Simulation summary

orthorhombic Tb₃NS₃ in Pnma by r2SCAN -> rms displacement along one axis at 0 K (Tb) 0.034 Å, rms displacement along one axis at 0 K (N) 0.053 Å, rms displacement along one axis at 0 K (S) 0.051 Å
cubic Hf₆Pt₇Al₁₆ in Fm3̄m by r2SCAN -> rms displacement along one axis at 0 K (Hf) 0.031 Å, rms displacement along one axis at 0 K (Pt) 0.030 Å, rms displacement along one axis at 0 K (Al) 0.048 Å
BaSb in P-62m by r2SCAN+rVV10 -> rms displacement along one axis at 0 K (Ba) 0.042 Å, rms displacement along one axis at 0 K (Sb) 0.043 Å
rhombohedral CoAl₂Cr₃S₈ in R3m by r2SCAN -> rms displacement along one axis at 0 K (Co) 0.045 Å, rms displacement along one axis at 0 K (Al) 0.051 Å, rms displacement along one axis at 0 K (Cr) 0.041 Å, rms displacement along one axis at 0 K (S) 0.047 Å